Task: estimate the transition-state theory on r2SCAN+rVV10 result for the etch step (*O)2SiF(OH) + HCl(g) → (*O)SiClF(OH) + *OH (HCl breaking the Si-O back bond) on amorphous SiO2 with 4.1 OH per nm² (at a site where one Si atom starts bonded to F at 1.59, O at 1.59, O at 1.61, O at 1.63 Å, 1.45 nm² cell) (remark: this method missed its lab check on barriers; one patch of a glass that a learned potential made; one site of one small amorphous model; the reference surface relaxed to a lower form; the surface is metastable, as it has a lower form).
Answer: log10(rate/s⁻¹) per free site, from the gas at 1 Torr and 25 °C -13.3, log10(rate/s⁻¹) per free site, from the gas at 1 Torr and 250 °C -6.7, log10(rate/s⁻¹) per free site, from the gas at 1 Torr and 600 °C -3.1, log10(k/s⁻¹) from the adsorbed state at 25 °C -11.2, log10(k/s⁻¹) from the adsorbed state at 250 °C -1.2 and log10(k/s⁻¹) from the adsorbed state at 600 °C 4.1

Task: estimate the transition-state theory on r2SCAN+rVV10 result for the reaction SiH3CH3(g) → SiH2CH3* + H* (dissociative adsorption) at the two atoms of the upper terrace's last dimer (bare Si and bare Si) on otherwise H-covered Si(001)-2×1 with rebonded SB steps (4.73 nm² cell) (remark: this method missed its lab check on barriers).
Answer: log10(rate/s⁻¹) per free site from the gas at 1 Torr, 400 °C 2.3, log10(rate/s⁻¹) per free site from the gas at 1 Torr, 600 °C 2.2, log10(rate/s⁻¹) per free site from the gas at 1 Torr, 800 °C 2.2, log10(rate/s⁻¹) per free site from the gas at 1 Torr, 1000 °C 2.2, log10(k/s⁻¹) from the adsorbed state at 400 °C 10.7 and log10(k/s⁻¹) from the adsorbed state at 600 °C 11.0

Task: estimate the transition-state theory on HSE06-D3(BJ)//r2SCAN+rVV10 with a ωB97M-V cluster correction result for the etch step (*Ge)(*Si)SiF2 + HF(g) → (*Ge)SiF3 + *SiH (HF breaking the Si-Si back bond; once the site has reacted with 1 HF) on Si₀.₅Ge₀.₅(100)-(2×1):H (one H per dimer atom) (at the Si that starts bonded to F at 1.60, F at 1.61, Si at 2.35 and Ge at 2.39 Å, whose 2.35 Å bond breaks, 1.22 nm² cell) (remark: r2SCAN+rVV10 missed its lab check on barriers; one random arrangement of the alloy).
Answer: log10(r/s⁻¹) for barrier crossing per vacant site from the gas at 1 Torr and 25 °C -21.0, log10(r/s⁻¹) for barrier crossing per vacant site from the gas at 1 Torr and 250 °C -10.7, log10(r/s⁻¹) for barrier crossing per vacant site from the gas at 1 Torr and 600 °C -5.1, log10(k/s⁻¹) for barrier crossing from the adsorbed state at 25 °C -15.2 and log10(k/s⁻¹) for barrier crossing from the adsorbed state at 250 °C -3.5